{"formula": "Sc4CoRh5Sn4", "sg": "Pm", "xc": "r2SCAN", "density [g cm⁻³]": 8.153, "mean nearest-neighbour (NN) spacing [angstrom]": 2.685, "lattice parameter a [angstrom]": 7.676, "lattice parameter b [angstrom]": 4.469, "lattice parameter c [angstrom]": 7.742, "angle between the a and c axes of the conventional cell [degrees]": 109.6}
{"formula": "Ti4Ni5Ag3Al4", "sg": "P-43m", "xc": "r2SCAN", "density [g cm⁻³]": 6.804, "mean nearest-neighbour (NN) spacing [angstrom]": 2.566, "lattice parameter a [angstrom]": 6.070, "average distance from Ag to its 8 nearest neighbors [angstrom]": 2.663, "average distance from Ni to its 8 nearest neighbors [angstrom]": 2.611}
{"formula": "Zr2TiMoZn2", "sg": "Cmmm", "xc": "r2SCAN", "density [g cm⁻³]": 7.232, "mean nearest-neighbour (NN) spacing [angstrom]": 2.737, "lattice parameter a [angstrom]": 4.576, "lattice parameter b [angstrom]": 13.57, "lattice parameter c [angstrom]": 3.380, "average distance from Ti to its 14 nearest neighbors [angstrom]": 2.973}
{"formula": "Hf3Cd2HgGa6", "sg": "C2/m", "xc": "r2SCAN", "density [g cm⁻³]": 10.63, "mean nearest-neighbour (NN) spacing [angstrom]": 2.904, "lattice parameter a [angstrom]": 10.01, "lattice parameter b [angstrom]": 5.993, "lattice parameter c [angstrom]": 7.197, "angle between the a and c axes of the conventional cell [degrees]": 93.22}
{"formula": "CuPtCo2O4", "sg": "P2/m", "xc": "r2SCAN", "density [g cm⁻³]": 9.114, "mean nearest-neighbour (NN) spacing [angstrom]": 1.905, "average distance from Pt to its 2 nearest neighbors [angstrom]": 1.976, "average distance from Cu to its 2 nearest neighbors [angstrom]": 1.918}
{"formula": "ordered BaAg2SnSe0.5S2.5Te", "sg": "P1", "xc": "PBEsol", "density [g cm⁻³]": 5.569, "mean nearest-neighbour (NN) spacing [angstrom]": 2.572, "lattice parameter a [angstrom]": 7.045, "lattice parameter b [angstrom]": 7.367, "lattice parameter c [angstrom]": 8.289, "average distance from Se to its 2 nearest neighbors [angstrom]": 2.534}
{"formula": "ordered CoSeBr0.5Cl0.5", "sg": "P-1", "xc": "r2SCAN+rVV10", "density [g cm⁻³]": 5.470, "mean nearest-neighbour (NN) spacing [angstrom]": 2.349, "lattice parameter a [angstrom]": 6.645, "lattice parameter b [angstrom]": 6.768, "lattice parameter c [angstrom]": 6.846, "average distance from Br to its 3 nearest neighbors [angstrom]": 2.477}
{"formula": "RhPd5Au3", "sg": "Imm2", "xc": "r2SCAN", "density [g cm⁻³]": 14.35, "mean nearest-neighbour (NN) spacing [angstrom]": 2.786, "lattice parameter a [angstrom]": 3.949, "lattice parameter b [angstrom]": 8.491, "lattice parameter c [angstrom]": 8.463, "average distance from Pd to its 12 nearest neighbors [angstrom]": 2.816}
{"formula": "V3SeS3", "sg": "Cm", "xc": "r2SCAN", "density [g cm⁻³]": 4.530, "mean nearest-neighbour (NN) spacing [angstrom]": 2.416, "lattice parameter a [angstrom]": 12.99, "lattice parameter b [angstrom]": 3.405, "lattice parameter c [angstrom]": 6.144, "angle between the a and c axes of the conventional cell [degrees]": 117.8}
{"formula": "NbSnS3Se", "sg": "Ima2", "xc": "r2SCAN", "density [g cm⁻³]": 4.388, "mean nearest-neighbour (NN) spacing [angstrom]": 2.469, "lattice parameter a [angstrom]": 7.620, "lattice parameter b [angstrom]": 10.79, "lattice parameter c [angstrom]": 7.118, "average distance from Nb to its 6 nearest neighbors [angstrom]": 2.517}
{"formula": "ordered Hf0.75Ti0.25C", "sg": "Cmce", "xc": "r2SCAN", "density [g cm⁻³]": 10.41, "mean nearest-neighbour (NN) spacing [angstrom]": 2.309, "lattice parameter a [angstrom]": 6.425, "lattice parameter b [angstrom]": 11.11, "lattice parameter c [angstrom]": 5.646, "average distance from Ti to its 6 nearest neighbors [angstrom]": 2.310}
{"formula": "Cu4ZrSnS6", "sg": "Cm", "xc": "r2SCAN", "density [g cm⁻³]": 4.557, "mean nearest-neighbour (NN) spacing [angstrom]": 2.317, "lattice parameter a [angstrom]": 6.671, "lattice parameter b [angstrom]": 11.34, "lattice parameter c [angstrom]": 6.638, "angle between the a and c axes of the conventional cell [degrees]": 107.7}
{"formula": "TiWCo6Al4", "sg": "Pmmm", "xc": "r2SCAN", "density [g cm⁻³]": 7.912, "mean nearest-neighbour (NN) spacing [angstrom]": 2.492, "lattice parameter a [angstrom]": 2.887, "lattice parameter b [angstrom]": 4.115, "lattice parameter c [angstrom]": 12.25, "average distance from Co to its 8 nearest neighbors [angstrom]": 2.507}
{"formula": "ordered BaAgCuSe0.5S1.5", "sg": "Cm", "xc": "HSE06", "density [g cm⁻³]": 5.767, "mean nearest-neighbour (NN) spacing [angstrom]": 2.495, "lattice parameter a [angstrom]": 13.78, "lattice parameter b [angstrom]": 5.962, "lattice parameter c [angstrom]": 5.555, "angle between the a and c axes of the conventional cell [degrees]": 90.14}
{"formula": "Ti3Ir2CoIn2Al", "sg": "Amm2", "xc": "PBEsol", "density [g cm⁻³]": 10.02, "mean nearest-neighbour (NN) spacing [angstrom]": 2.558, "lattice parameter a [angstrom]": 2.998, "lattice parameter b [angstrom]": 12.61, "lattice parameter c [angstrom]": 7.392, "average distance from In to its 12 nearest neighbors [angstrom]": 2.875}
{"formula": "U2Ir2Ga", "sg": "P4/mbm", "xc": "PBEsol", "density [g cm⁻³]": 16.16, "mean nearest-neighbour (NN) spacing [angstrom]": 2.706, "lattice parameter a [angstrom]": 7.351, "lattice parameter c [angstrom]": 3.537, "average distance from Ga to its 14 nearest neighbors [angstrom]": 3.177}